r²SCAN+rVV10 run on In3GaSe3S [#156], biaxial ε_∥ = +1.2%, (0001) plane finished: atomic volume = 28 Å³ per atom
PET-OMat-S (machine-learned potential) run on PtOS [#129] (remark: without LO-TO splitting) finished: highest-frequency Γ mode without LO–TO splitting = 389 cm^-1